Simulation summary

tetragonal YAgS2 in P-42_1m by HSE06 => calculated bandgap energy 2.2 eV
rhombohedral BaPbO3 in R-3 by HISS+SOC => calculated bandgap energy 3.7 eV
In6AlAs7 in I-4m2 by HSE06 => calculated bandgap energy 0.6 eV
monoclinic Cu2ZnGeSeSTe2 in Cm, same cell size and shape as Cu2ZnSiSeSTe2 by HSE06 (remark: doubtful) => calculated bandgap energy 0.5 eV